Computed values

Crystal & Case & Functional & Remark & Result \\
\hline
gaseous P2H4 & name: diphosphane & ωB97M-V//ωB97X-D3(BJ) & - & VIE 9.73 eV \\
gas-phase abstraction Ru(EtCp)(dmpd) + CH3 → Ru(CH3C(CH2)CHC(CH2)CH2)(EtCp) + CH4 & dmpd: 2,4-dimethylpentadienyl & PW6B95-D3(BJ)//ωB97X-D3(BJ) & the same calculation in ωB97M-V missed its lab check on transition metals' reaction enthalpies & 298 K reaction enthalpy -40.4 kJ mol⁻¹ \\
Cl-covered Si0.5Ge0.5(100)-(2×1) in which both atoms of every dimer carry one Cl each & reaction SiH4 → SiH3* + H* (opening one of the surface's Si-Ge bonds), 1.22 nm² supercell & optB88-vdW//r2SCAN+rVV10 & not checked against measurements; one random arrangement of the alloy & ΔE, separated reactants → adsorbed products 0.33 eV \\
dissociative electron capture by gaseous GeCl3(OCH2CF3) to give GeCl2(OCH2CF3) + Cl⁻ & - & ωB97M-V//ωB97X-D3(BJ) & not checked against measurements & thermochemical threshold at 0 K 0.21 eV \\